Calculated properties

Zr$_6$IrGa$_2$ [P$\bar{6}$2m] was studied in r2SCAN meta-GGA, where its E$_f$ equals -0.6 eV per atom.